A pair made of a C substitutional on N and a C substitutional on N in zincblende BN (charge -1, spin 1/2, about C2v symmetry, nucleus: B with 4 N at 1.56 to 1.57 Å, 3.97 Å from the atom with the most spin, mean of 2 alike) was studied in PBEsol on HSE06 geometries, where its ¹¹B isotropic HFCC equals 2.62 MHz, its ¹¹B anisotropic hyperfine constant b (A∥ = a + 2b) equals 1.02 MHz, its e²qQ/h for ¹¹B equals -0.09 MHz and its atomic spin population (Voronoi partitioning) equals 0.006 electrons.